When the (100) facet of CrV₇ (space group I4/mmm, tetragonal) (6.2 Å film) is calculated with PBEsol, the E_vac − E_F is 4.9 eV. When PtSnS₃Se (space group Cm, monoclinic) is calculated with HSE06+D3(BJ) (remark: doubtful: it includes the strain energy of another functional's geometry), the enthalpy of formation is -0.5 eV atom⁻¹. When the (001) facet of Sn₄AuSb (space group C2/c, monoclinic) (8.8 Å film) is calculated with r2SCAN, the E_vac − E_F is 4.2 eV. When nitrogen at the sulfur position (site 3 of 9) in a sheet of ordered Hf₀.₆Zr₀.₄S₁.₈Te₀.₂ (1 in 18) is calculated with HSE06, the computed maximum gap around the Fermi energy is 0.307 eV and the computed energy gap between occupied and unoccupied states is 0.000 eV. We ran r2SCAN on the (001) facet of SnSrF₆ (space group Fm3̄m, cubic) (13.1 Å film) and found that its IP is 9.4 eV. We ran HSE06 on nickel at the iridium position in IrP₂ (space group P2₁/c, monoclinic) (1 in 12) and found that its computed maximum gap around the Fermi energy is 0.430 eV and its computed energy gap between occupied and unoccupied states is 0.000 eV. In experiments on undoped IrP2 (P21/c), the optical gap is 1.1 eV (298 K). We ran r2SCAN on the (100) facet of InRh₂Np₂ (space group P4/mbm, tetragonal) (3.7 Å film) and found that its E_vac − E_F is 2.8 eV. When Co substituting for Ge in chalcopyrite CdGeP2 (space group I-42d) (1 in 8) is calculated with HSE06, the computed energy gap between occupied and unoccupied states is 0.000 eV, the M_tot per cell is 1 Bohr magnetons and the maximum site-projected spin moment is 1.590 Bohr magnetons. When squaric acid (C₂HO₂) is calculated with vdW-DF, the computed maximum gap around the Fermi energy is 2.774 eV and the computed energy gap between occupied and unoccupied states is 2.774 eV. We ran r2SCAN on AuPtCa₂ (space group P4/mmm, tetragonal) and found that its lattice parameter a is 3.541 Å and its length of lattice vector c is 7.059 Å. We ran PET-OMAD-S (machine-learned potential) on Ta₃Si₅C₈ (space group P3m1, trigonal) and found that its enthalpy of formation is 0.0 eV atom⁻¹. When ordered Mg₀.₂₅Cd₀.₇₅O (space group Pmmm, orthorhombic) is calculated with SevenNet-0 (machine-learned potential), the isotropic shear modulus μ (Hill approximation) is 48.93 GPa, the aggregate Young's modulus Y (VRH) is 131.3 GPa, the Voigt-Reuss-Hill Poisson ratio ν_VRH is 0.342, the v_L (polycrystal) is 5.431 km s⁻¹, the S-wave velocity of the polycrystalline material is 2.661 km s⁻¹ and the Debye temperature derived from elastic moduli is 380.5 K. We ran PBEsol on the (100) facet of B₂NP (space group Pmn2₁, orthorhombic) (4.3 Å film) and found that its surface energy σ is 1.0 J m⁻². When cadmium at the aluminum position (4-fold site) in brownmillerite Al₂Ca₂O₅ (1 in 8) is calculated with r2SCAN, the lattice parameter a is 14.90 Å, the length of lattice vector b is 5.370 Å, the length of lattice vector c is 5.205 Å, the average of the 4 shortest interatomic distances from the doping site is 2.124 Å and the volume change per atom is 2.556 %. We ran r²SCAN+SOC on the (112̄0) facet of IrF₃ (space group R3̄c, rhombohedral) (9.9 Å film) and found that its conduction band minimum below the vacuum level is 6.1 eV. When the (100) facet of ordered Mg₀.₂₅Cd₀.₂₅Zn₀.₅O (space group I4̄m2, tetragonal) (8.8 Å film) is calculated with HSEsol (remark: doubtful: it includes the strain energy of another functional's geometry), the surface energy σ is 0.7 J m⁻².